Computed values

We ran SCAN+rVV10 on Pd₆AgGa₂ in Fmmm and found that its ΔEf is -0.41 eV per atom. When the (110) face of Ag₂PdCoF₆ in P1̄ (12.8 Å thick film) is calculated with EV93, the maximum site-projected spin moment is 2.966 μ_B. We ran r2SCAN+SOC on the (100) face of WMo₁₀ in C2/m (9.5 Å thick film) (remark: doubtful: it includes the strain energy of another functional's geometry) and found that its surface formation energy is 3.28 J m-2. When Lu substituting for V (site 3 of 3) in V5S8 in C2/m (1 in 10) is calculated with PBEsol+DMFT, the max. long-lived d moment (PM state) is 2.177 μ_B and the largest instantaneous d-shell magnetic moment is 2.546 μ_B. When Hf₃TaPt₄Si₄ in Pm is calculated with r²SCAN, the mean Hf–neighbor distance (15 nearest neighbors) is 3.020 angstrom and the mean Ta–neighbor distance (15 nearest neighbors) is 3.006 angstrom. We ran HSE06 on a Nd-on-La substitution in La₂Sn₂O₇ in Fd3̄m (substitution level 1/8) and found that its calculated E_LUMO − E_HOMO is 3.951 eV, its total magnetic moment per cell is 1 μ_B and its maximum site-projected spin moment is 0.958 μ_B. When FePtNi2 in I-4m2 is calculated with r²SCAN, the D(E) averaged from about 0.4 eV below to about 0.4 eV above EF is 0.744 states/eV per atom, the degree of spin polarisation around EF is -61.77 %, the Voigt–Reuss–Hill shear modulus is 85.93 GPa, the Hill-averaged Young's modulus is 227.4 GPa, the elastic tensor component C11 is 286.8 GPa and the elastic tensor component C12 is 178.9 GPa. We ran PET-MAD-S 1.6 (machine-learned potential) on MgZn₃Se₃Te in R3m (remark: without LO-TO splitting) and found that its highest optical phonon frequency at Γ is 302 1/cm. When the (100) face of In₂Ga₃Sb₅ in I4̄m2 (4.4 Å thick film) is calculated with PBEsol, the ionization energy is 4.71 eV. We ran HSE06 on the (100) face of K2NiF4-type Ba₂ZrO₄ (10.4 Å thick film) and found that its calculated smallest direct gap is 3.848 eV. When a neutral vacant Bi site in RbMgBi in P4/nmm (24-atom host supercell) is calculated with HSE06, the calculated widest band gap in the vicinity of the Fermi level is 0.594 eV and the calculated E_LUMO − E_HOMO is 0.000 eV. When a P-on-C substitution in Sc₂C in P3̄m1 (substitution level 1/9) is calculated with PBEsol, the D(E) averaged from about 0.4 eV below to about 0.4 eV above EF is 0.839 states/eV per atom.